Simulation summary

| formula | case | functional | remark | C 1s core-level shift relative to the same atom in the defect-free structure [eV] |
|---|---|---|---|---|
| nitrided SiO2 film on a 4H-SiC(11-20) substrate | C atom (bonded to 4 Si at 1.86 to 1.93 Å; 3.7 Å from the defect's centre; 3.8 Å into the 4H-SiC from the interface) at interstitial H (charge -1; 6.8 Å into the 4H-SiC from the interface) in a stack | r²SCAN ΔSCF on HSE06 geometries | atoms' shifts narrowly missed their lab check; one small model of the interface | -0.56 |